r2SCAN+SOC predicts that NbTaW₂Si₂ (Fmm2, No. 42) has a mean atomic volume of 15 Å³ per atom.
HSE06+D3(BJ) predicts that TiSnPtS₆ (R3, No. 146) has a mean atomic volume of 20 Å³ per atom.
B1WC predicts that MgB₂GeO₆ (R-3, No. 148) has a calculated lowest direct bandgap of 6.412 eV.
r2SCAN+rVV10 gives Ti₄GeSi (I422, No. 97) a density of electronic states g(E) within roughly 0.2 eV on either side of the Fermi level of 0.445 states/eV per atom.